Calculated properties

Mg2MnF6 (space group P-31m)
functional: r2SCAN+U
quadrupole coupling size (Mn): 2.02 MHz
highest NQR line (Mn): 0.607 MHz
field gradient Vzz (F): -5.15 ×10²¹ V/m²
field gradient's asymmetry (F): 0.78

Ca2Au3InGe4 (space group P-4m2)
functional: r²SCAN
quadrupole coupling size (In): 141 MHz
highest NQR line (In): 23.5 MHz

ordered Rb0.5Na0.5LaBr4 (space group P2/m)
functional: r2SCAN+rVV10
quadrupole coupling size (Na): 2.02 MHz
highest NQR line (Na): 1.03 MHz
field gradient Vzz (La): 9.98 ×10²¹ V/m²
field gradient's asymmetry (La): 0.99
quadrupole coupling size (La): 49.7 MHz
highest NQR line (La): 9.52 MHz

ZnCm2TiO6 (space group P21/c)
functional: r²SCAN
quadrupole coupling size (Ti): 6.55 MHz
highest NQR line (Ti): 1.28 MHz